Simulation summary

Task: estimate the DFT (r2SCAN) result for GeIrRhTeZr₂(021) [No. 25] (remark: may be polar).
Answer: γ_surf 1.71 J/m^2

Task: estimate the r2SCAN+rVV10 result for AlCo₂Rh₃S₆Se₂ [No. 166].
Answer: crystallographic density D_x 5.43 g/cc, ΔE vs. competing phases 8 meV per atom and E_coh per atom 4.62 eV/atom

Task: estimate the DFT (r2SCAN) result for C₉Ta₁₇Ti [No. 160].
Answer: formation energy from the elements -0.70 eV/atom

Q: What does DFT (r2SCAN) give for HfPdZr₂ [No. 129]?
A: The modulus of elasticity in shear is 45 GPa and the Young's modulus (Y) is 121 GPa.